delafossite YCuO2 [R-3m, #166], temperature: 300
functional: Boltzmann equation in the hybrid HSE06
mean relative phonon linewidth at room temperature (BTE, HSE06): 1.54 %
off-diagonal share of the lattice thermal conductivity at room temperature in an HSE06 BTE calculation: 0.45 %